First-principles data

Mg<sub>2</sub>Pd<sub>3</sub>Au<sub>3</sub> (Pmmm) by r²SCAN → mean imaginary part of the interband dielectric function from 800 to 2500 nm 29
Y<sub>3</sub>Ni<sub>2</sub>AuIn<sub>3</sub> (P-62m) by r²SCAN → mean imaginary part of the interband dielectric function from 800 to 2500 nm 24
CrIrPt<sub>2</sub> (P4/mmm) by r²SCAN → mean imaginary part of the interband dielectric function from 800 to 2500 nm 41
Ir3Pt (P4/mmm) by r²SCAN → mean imaginary part of the interband dielectric function from 800 to 2500 nm 89
Ba<sub>3</sub>PtAu<sub>2</sub> (Cmmm) by r²SCAN → mean imaginary part of the interband dielectric function from 800 to 2500 nm 4.4
Sr<sub>2</sub>CaPt<sub>7</sub>Si<sub>2</sub> (R-3m) by r²SCAN → mean imaginary part of the interband dielectric function from 800 to 2500 nm 39
Ti<sub>2</sub>IrB<sub>2</sub> (P4/mbm) by r²SCAN → mean imaginary part of the interband dielectric function from 800 to 2500 nm 28
Nb<sub>2</sub>Ru<sub>4</sub>Zn<sub>3</sub> (P-3m1) by r²SCAN → mean imaginary part of the interband dielectric function from 800 to 2500 nm 31